Computed values

When K3Pu2O7 (Cmc21) is calculated with r²SCAN+U, the ΔHf is -2.6 eV atom⁻¹.
We ran r²SCAN on trigonal ThMgCu₂Si₂ (P-3m1, No. 164) and found that its ΔHf is -0.5 eV atom⁻¹.
When tetragonal CaNiRh₂B (P4/mmm, No. 123) is calculated with r²SCAN, the ΔHf is -0.4 eV atom⁻¹.
When tetragonal LaAg₄In₂ (I4/mmm, No. 139) is calculated with r²SCAN, the ΔHf is -0.3 eV atom⁻¹.
We ran r²SCAN on cubic RhIrGa₂ (Fm-3m, No. 225) and found that its ΔHf is -0.6 eV atom⁻¹.
We ran r²SCAN on tetragonal Y₃ZrPd₁₂ (P4/mmm, No. 123) and found that its ΔHf is -0.9 eV atom⁻¹.
When SrRh6Sn3Si (P-6m2) is calculated with r²SCAN, the ΔHf is -0.6 eV atom⁻¹.
We ran r²SCAN on Ra2CdNpO6 (Fm-3m) and found that its ΔHf is -2.8 eV atom⁻¹.